Simulation summary

| crystal | case | functional | remark | core-level Sb 3d5/2 binding-energy shift (relative to Sb bonded to 3 O in gaseous Sb(OEt)3) [eV] | final-state (screening) part of the Sb 3d5/2 shift (relative to Sb bonded to 3 O in gaseous Sb(OEt)3) [eV] |
|---|---|---|---|---|---|
| β-Si3N4(0001) surface with 6.0 NH2 and 6.0 NH groups per nm² | Sb atom (in C4H10O2Sb; bonded to 2 O, and to N of the surface) of the adsorbed product of the step N-H* + Sb(OEt)3 → N-Sb(OEt)2* + EtOH, θ = 0.67 nm⁻² | r2SCAN ΔSCF on r2SCAN+rVV10 geometries | not checked against measurements; the product may have lower forms; less sure, as electrons probably drifted into a level that the hole pulls down | -1.85 | -1.13 |